Computed values

Compound	Case	Theory	Remark	Soft-mode share of the ionic permittivity along c
Er-doped anatase TiO₂ with 2 Er substituting for Ti and 1 oxygen vacancy per 16 formula units	lowest arrangement found, stress-free, space group Pm, the ideal anatase cell's axes a ≤ b	LDA	the same calculation in r2SCAN+rVV10 missed its lab check; the anatase cell is probably only metastable; functionals disagree on whether it's polar; the cell is polar, so this may be a frozen ferroelectric's response	0.17